DFT results

We ran DFT (r2SCAN) on U3Ni2Si7 (space group Pm) and found that its volume is 16.7 A^3/atom. We ran DFT (r2SCAN) on BiTaO4 (space group P-1) and found that its STH level depth is 1.00 eV and its self-trapping energy of the hole polaron is 0.305 eV. When a (10-12) slab of Nd3P2Te (space group P-3m1) is calculated with DFT (r2SCAN), the E_vac − EF is 3.10 eV. When a (001) slab of Ca5Pd2Sb (space group I4/mcm) is calculated with RPBE (remark: on the Sb side of (001), S next to Ca, H to Ca and Sb), the RPBE energy barrier for H2S dissociation from the molecularly adsorbed state is 0.20 eV, the RPBE energy of the H2S dissociation transition state relative to the gas-phase molecule and clean surface is -0.166 eV and the E_ads(dissociated H2S, adjacent fragments, RPBE) is -0.55 eV.